formula	case	functional	remark	core-level Rh 3d5/2 binding energy (from the Fermi level, calibrated to one measured line) [eV]	core-level Rh 3d5/2 binding-energy shift (relative to the substrate's own line) [eV]
clean (111) surface of rhodium	surface Rh atom (bonded to 9 Rh, and to Si of the adsorbate; 0.1 Å above the adsorbate-free surface's top heavy atom) beside reacted SiMeCl3 (split into CH3Cl2Si (on Rh) and Cl (on Rh)), coverage 1.01 per nm²	PBEsol ΔSCF on r2SCAN+rVV10 geometries	its lab check passed, but had no case like this; other products may be lower	307.11	-0.11